DFT results

Q: What does r2SCAN give for Rb3KF6 (C2/m)?
A: The shortest F–F distance is 1.94 Å, the K–F nearest-neighbor distance is 2.61 Å and the Rb–F nearest-neighbor distance is 2.75 Å.

Q: What does r2SCAN+rVV10 give for RbLaTiSe4 (P21/m)?
A: The Ti–Se nearest-neighbor distance is 2.35 Å, the La–Se nearest-neighbor distance is 3.04 Å and the Rb–Se nearest-neighbor distance is 3.40 Å.

Task: estimate the r2SCAN result for LiAc2RhO6 (C2/m).
Answer: Rh–O nearest-neighbor distance 1.95 Å, Li–O nearest-neighbor distance 2.05 Å and Ac–O nearest-neighbor distance 2.55 Å

Task: estimate the r2SCAN result for PaPtCuSi2 (I-4m2).
Answer: shortest Si–Si distance 2.31 Å, Cu–Si nearest-neighbor distance 2.43 Å, Pt–Si nearest-neighbor distance 2.43 Å and Pa–Si nearest-neighbor distance 3.09 Å